Simulation summary

| Compound | Space group | Case | Functional | Remark | Result |
|---|---|---|---|---|---|
| hydroxylated (101) face of α-cristobalite SiO2 with 4.9 OH nm⁻² present as single silanols | - | band of the rock of CH3 bonded to N (mixed with the rock of CH3 bonded to C; the higher in wavenumber of 2 such; one mode per cell) at the reacting site before the step O-Hf(NEtMe)(OH)2* + H2O → O-Hf(OH)3* + HNEtMe (earlier: Hf(NEtMe)4 binds at O-H and loses NEtMe as HNEtMe, then H2O replaces the grafted group's NEtMe with OH, releasing HNEtMe (twice)), 1.6 nm² cell | GGA-PBEsol | such values missed their lab check in r2SCAN+rVV10 | harmonic wavenumber 1199 cm^-1 |
| bare (110)-oriented Ta | - | band of the bend of CH bonded to two C and two Ta (mixed with the skeletal bend at CH bonded to two C and two Ta; the 9th highest in wavenumber of 9 such; one mode per cell) at the reacting site after the step RuCp2 → Ru(C5H5)* + C5H5*, 1.2 nm² cell | r2SCAN+rVV10 | such values missed their lab check in r2SCAN+rVV10; the product may have lower forms | harmonic wavenumber 725 cm^-1 |
| clean Si(001)-2×1 | - | band of the rock of CH3 bonded to Ge (mixed with the scissor of GeH2 bonded to C and Si; the higher in wavenumber of 2 such; one mode per cell) at the reacting site after the step GeH3CH3(g) → GeH2CH3* + H* (at the two atoms of one dimer (bare Si and bare Si)), 2.4 nm² cell | GGA-PBEsol | the product may have lower forms | harmonic wavenumber 839 cm^-1 |
| bare (111)-oriented Ir | - | band of the symmetric C-H stretch of CH3 bonded to C (2 modes per cell) at the reacting site after the step ZnEt* → Zn* + Et* (earlier: ZnEt2 dissociates at its bond to Et), 1.0 nm² cell | r2SCAN+rVV10 | such values missed their lab check in r2SCAN+rVV10; noisy force constants; the product may have lower forms | harmonic band position averaged over modes with intensities as weights 2951 cm^-1; 0→1 transition wavenumber (Morse oscillator estimate) 2815 cm^-1; harmonic vibrational frequency upon H-to-D isotopic substitution 2119 cm^-1 |
| wurtzite ZnO | P63mc | Na on Zn's site next to S on O's site, charge +1, C1 symmetry, further mode above the host's phonon bands: the 2nd highest of 3, largest on an O with 3 Zn and 1 Na as neighbours | r²SCAN | - | harmonic wavenumber 611 cm^-1 |
| zinc-blende SiGe | F-43m | B on Si's site next to interstitial O, an ordered alloy, charge -1, C1 but nearly Cs symmetry, local vibrational mode: the 2nd highest of 6, mainly a stretch of Ge-B | r²SCAN | the structure may be metastable in r2SCAN | harmonic wavenumber 596 cm^-1; harmonic vibrational frequency (64-site supercell, single k-point) 604 cm^-1; harmonic LVM frequency for ¹⁰B instead of ¹¹B at the defect B site 622 cm^-1 |
| ordered Hf0.5Zr0.5O2 | Pc | carbon–silicon defect pair (CO–SiHf), polar orthorhombic phase, Hf and Zr in alternate (001) planes, charge +2, at a 4-fold site of O, C1 symmetry, local vibrational mode: the 3rd highest of 3, shared by the defect's Si and C | HSE06 at r2SCAN's lattice | its lab check passed, but had no case like this; may lie within the host's longitudinal optical band | harmonic wavenumber 857 cm^-1 |
| hydroxylated monoclinic HfO2(-111), with 2.3 terminal OH and 2.3 bridging OH per nm² | - | band of the bend of OH bonded to two Hf (the lower in wavenumber of 2 such; 2 modes per cell) at the reacting site after the step O-H* + MoF6 → O-MoF5* + HF, 1.3 nm² cell | GGA-PBEsol | such values missed their lab check in r2SCAN+rVV10; other bonds also changed, which the equation doesn't show; the product may have lower forms | harmonic band position averaged over modes with intensities as weights 918 cm^-1 |
| clean β-Si3N4(0001) surface | - | band of the torsion of CH3 bonded to N (mixed with the skeletal bend at Si bonded to three C and N; one mode per cell) at the reacting site after the step SiMe3(NMe2) → SiMe3* + NMe2*, 1.5 nm² cell | rev-vdW-DF2 | such values missed their lab check in r2SCAN+rVV10; the product may have lower forms; less sure, as it couples to atoms that were held | harmonic wavenumber 346 cm^-1 |
| Ge | - | boron–phosphorus defect pair (BGe–PGe), at the measured lattice, charge 0, C3v symmetry, local vibrational mode: the 4th highest of 4 | r²SCAN | - | harmonic wavenumber 307 cm^-1; harmonic LVM frequency for ¹⁰B instead of ¹¹B at the defect B site 307 cm^-1 |
| cubic diamond (C) | - | carbon interstitial (C_i), charge -2, Cs symmetry, local vibrational mode: the 2nd highest of 3 found about its light atoms | r²SCAN | the structure may be metastable in r2SCAN | harmonic wavenumber 1607 cm^-1; ω_harm (¹²C → ¹³C at the defect's C) 1597 cm^-1; harmonic frequency with one ¹²C atom 1.33 Å from the defect's C replaced by ¹³C 1573 cm^-1 |
| wurtzite AlN | P63mc | Hf on Al's site next to interstitial H, charge 0, Cs symmetry, local vibrational mode: the 2nd highest of 3 | r²SCAN | - | harmonic wavenumber 1483 cm^-1; harmonic vibrational frequency of the deuterated defect (H → D) 1073 cm^-1 |
| bare (0001)-oriented Ru | - | gain peak (mostly the C-O stretch of CO bonded to Ru) in the infrared difference spectrum (after less before, reacting groups only, field normal to the surface, 20 cm-1 line width) of the step W(CO)5* → W(CO)4* + CO* (earlier: W(CO)6 dissociates at its bond to CO), 1.0 nm² cell | r2SCAN+rVV10 | such values missed their lab check in r2SCAN+rVV10; the product may have lower forms | harmonic wavenumber 2020 cm^-1 |
| rutile GeO2 | - | fluorine–silicon defect pair (FO–SiGe), charge +1, C2v symmetry, local vibrational mode: the 2nd highest of 2, in a phonon gap | PBEsol at r2SCAN's lattice | its lab check passed, but had no case like this; may lie within the host's longitudinal optical band | harmonic wavenumber 473 cm^-1 |
| zincblende SiC | - | carbon–vacancy defect pair (CSi–VSi), 3C polytype, charge -1, Cs symmetry, local vibrational mode: the 2nd highest of 3, in a phonon gap | r²SCAN | its lab check passed, but had no case like this | harmonic wavenumber 679 cm^-1; ω_harm (¹²C → ¹³C at the defect's C) 675 cm^-1 |
| baddeleyite (ZrO2) | - | silicon–silicon defect pair (SiZr–SiZr), charge 0, C1 symmetry, local vibrational mode: the 2nd highest of 3 | r²SCAN | its lab check passed, but had no case like this | harmonic wavenumber 888 cm^-1; harmonic vibrational frequency (72-site supercell, single k-point) 896 cm^-1; harmonic frequency with ³⁰Si replacing ²⁸Si at both Si sites of the defect 877 cm^-1 |
| bixbyite Y2O3 | - | nitrogen–nitrogen defect pair (NO–NO), charge +3, C1 symmetry, local vibrational mode: the only one, mainly a stretch of N-N | r²SCAN | its lab check passed, but had no case like this | harmonic wavenumber 1880 cm^-1; ω_harm (¹⁴N → ¹⁵N at both defect N sites) 1817 cm^-1 |
| a-InGaZnO4 terminated by OH at an areal density of 6.9 nm⁻² | - | band of the scissor of CH2 bonded to C and Zn (one mode per cell) at the reacting site before the step O-H* + O-ZnEt* → (O)2Zn* + C2H6 (earlier: ZnEt2 binds at O-H and loses Et as C2H6), 1.2 nm² cell | r2SCAN+rVV10 | such values missed their lab check in r2SCAN+rVV10; one small patch, and a learned potential made the glass | harmonic wavenumber 1445 cm^-1 |
| GaAs | - | beryllium–oxygen defect pair (BeGa–OAs), charge 0, C3v symmetry, local vibrational mode: the 2nd highest of 3, 2-fold degenerate | r²SCAN | - | harmonic wavenumber 403 cm^-1; harmonic vibrational frequency (64-site supercell, single k-point) 409 cm^-1; ¹⁸O-labelled mode wavenumber in the harmonic approximation (label replacing the ¹⁶O of the defect) 382 cm^-1 |
| GaN | - | silicon–nitrogen defect pair (Si_Ga–N_i), charge +1, Cs symmetry, local vibrational mode: the highest of 11, mainly a stretch of N-N | RPBE at r2SCAN's lattice | - | harmonic wavenumber 1268 cm^-1 |
| clean Si0.75Ge0.25(001) with the 2×1 reconstruction | - | band of the bend of SiH bonded to three Si (2 modes per cell) at the reacting site after the step PH3(g) → PH2* + H* (at the two atoms of one dimer (bare Si and bare Si)), 2.4 nm² cell | rev-vdW-DF2 | the product may have lower forms | harmonic band position averaged over modes with intensities as weights 596 cm^-1 |
| bare (111)-oriented Rh | - | band of the scissor of CH2 bonded to C and Zn (one mode per cell) at the reacting site after the step ZnEt2 → ZnEt* + Et*, 1.0 nm² cell | rev-vdW-DF2 | such values missed their lab check in r2SCAN+rVV10; the product may have lower forms | harmonic wavenumber 1398 cm^-1 |
| zinc-blende InP | F-43m | Be on In's site next to a vacancy of P, charge +2, C3v symmetry, local vibrational mode: the highest of 4 found about its light atoms, 2-fold degenerate | HSE06 at r2SCAN's lattice | the defect has a further local mode, which wasn't calculated; further local modes may be missing | harmonic vibrational frequency (64-site supercell, single k-point) 570 cm^-1 |
| bare (110)-oriented W | - | band of the bend of CH bonded to two C and Ru (the 2nd highest in wavenumber of 6 such; one mode per cell) at the reacting site after the step RuCp2 → Ru(C5H5)* + C5H5*, 1.1 nm² cell | rev-vdW-DF2 | such values missed their lab check in r2SCAN+rVV10; the product may have lower forms | harmonic wavenumber 1241 cm^-1 |
| GaP | - | hydrogen at an interstitial site (H_i), charge +1, C3v symmetry, local vibrational mode: the 3rd highest of 4, 2-fold degenerate, in a phonon gap | r²SCAN | its lab check passed, but had no case like this; less sure, as it changed much with one k-point | harmonic wavenumber 311 cm^-1 |
| bare (110)-oriented Cu | - | band of the symmetric Cu-O stretch of O bonded to two Cu and Mo (one mode per cell) at the reacting site after the step MoO2Cl2 → MoO2Cl* + Cl*, 1.1 nm² cell | GGA-PBEsol | such values missed their lab check in r2SCAN+rVV10; the product may have lower forms | harmonic wavenumber 311 cm^-1 |